Crystal  Space group  Case  Theory  Result
In3 Pt7  C2/m  -  mBEEF  mean density of states in a window of roughly ±0.2 eV centred on E$_{F}$ 0.557 states/eV per atom
S3 Se2 Te1 Ti3  P3m1  constrained to the Mo$_{3}$S$_{3}$Se$_{2}$Te lattice  HLE17  mean density of states in a window of roughly ±0.2 eV centred on E$_{F}$ 0.689 states/eV per atom
S2 Se2 Ti1 V1  P-3m1  -  r²SCAN+rVV10  mean density of states in a window of roughly ±0.2 eV centred on E$_{F}$ 0.343 states/eV per atom; spin polarization P close to the Fermi level 52.56 %; G$_{VRH}$ 25.75 GPa; Young's modulus E in the Hill approximation 63.52 GPa; elastic modulus C$_{11}$ 123.8 GPa; elastic modulus C$_{12}$ 39.73 GPa
Ni2Ge  P4/nmm  +2% biaxial strain in the (001) plane, other dimensions held  GGA-PBEsol  mean density of states in a window of roughly ±0.2 eV centred on E$_{F}$ 0.288 states/eV per atom; E(ε) − E(0) 11.06 meV per atom; mean in-plane normal stress in the tension-positive convention 7.107 GPa